First-principles data

Formula	Space group	Theory	Result
NbZr2Sc3N6	C2/m, monoclinic	DFT (r2SCAN)	ε_1 at 633 nm -7.8; ε″(633 nm) 3.9
V4C3	Cmmm	DFT (r2SCAN)	bulk modulus B_0 257 GPa
C2H6ClCuSe	P2_1/c, monoclinic	r²SCAN+rVV10 shifted to the HSE06 gap	direct absorption onset at α = 1 μm⁻¹ 4.21 eV; calculated excess of the optical onset over the energy gap 0.11 eV; direct absorption onset at α = 10 μm⁻¹ 4.65 eV; direct-transition absorption coefficient α(589 nm) 0.00 per μm; limiting efficiency of a 0.5-micrometre-thick solar cell based on the direct absorption spectrum 0.0 %
BiSn3Pt4La2	P-4m2, tetragonal	DFT (r2SCAN)	absolute value of eQV_zz/h at the bismuth nucleus 286 MHz; maximum bismuth nuclear quadrupole resonance (NQR) frequency 47.7 MHz
PtInSb	P4/nmm	DFT (r2SCAN)	ε″ (interband, 3 eV) 16; ε″ (interband, 5 eV) 9.3
Au6K4S5	P-62c, hexagonal	r²SCAN+rVV10	rigidity modulus 9.4 GPa; Young's modulus (Y) 25.2 GPa; Poisson ratio (ν) 0.34; calculated density 6.42 g/cc; bulk modulus of elasticity 27.0 GPa; universal anisotropy index A^U 0.25
Au3Pt3Te8	R-3m, rhombohedral	r²SCAN+rVV10	reflectivity (450 nm) 48 %; reflectivity (550 nm) 44 %; reflectivity (633 nm) 47 %; reflectivity (650 nm) 48 %
Sn4Zn3RhBa2	P-4m2, tetragonal	DFT (r2SCAN)	mean Ba Bader volume 27.2 Å3; mean Rh Bader volume 24.2 Å3; mean Zn Bader volume 19.5 Å3; mean Sn Bader volume 28.5 Å3
Hg2CuAgF8	P-1, triclinic	hybrid DFT (HSE06)	calculated min. direct gap 2.94 eV; calculated band gap in the presence of spin-orbit coupling 2.63 eV
Re3Nd2Si5	P4/mnc, tetragonal	DFT (r2SCAN)	elastic tensor component C11 313 GPa; elastic tensor component C12 115 GPa; elastic tensor component C13 113 GPa; elastic tensor component C33 203 GPa; elastic tensor component C44 93.5 GPa; elastic tensor component C66 118 GPa
Pd6Sn2S	P-62m	DFT (r2SCAN)	ε_1 at 633 nm -4.8; ε″(633 nm) 16
La2MgAu4Ge3	P-4m2	DFT (r2SCAN)	ε″ (interband, 3 eV) 13; ε″ (interband, 5 eV) 7.4
Rh3Fe2	I4/mmm, tetragonal	DFT (r2SCAN)	reflectivity (450 nm) 58 %; reflectivity (550 nm) 58 %; reflectivity (633 nm) 60 %; reflectivity (650 nm) 61 %
InBeLa3S7	P6_3, hexagonal	DFT (r2SCAN)	absolute value of eQV_zz/h at the beryllium nucleus 0.108 MHz; maximum beryllium nuclear quadrupole resonance (NQR) frequency 0.054 MHz; V_zz at the In nucleus 0.71 ×10²¹ V/m²; In quadrupolar asymmetry parameter η_Q 0.00; absolute value of eQV_zz/h at the indium nucleus 13.2 MHz; maximum indium nuclear quadrupole resonance (NQR) frequency 2.21 MHz
ordered Sr0.5Ca0.5IBr	C2/m, monoclinic	hybrid DFT (HSE06)	calculated min. direct gap 5.07 eV; calculated band gap in the presence of spin-orbit coupling 4.67 eV; calculated minimum direct band gap with spin-orbit coupling 4.83 eV
Pd8Er3Sb4	Fm-3m, cubic	DFT (r2SCAN)	reflectivity (450 nm) 40 %; reflectivity (550 nm) 40 %; reflectivity (633 nm) 43 %; reflectivity (650 nm) 43 %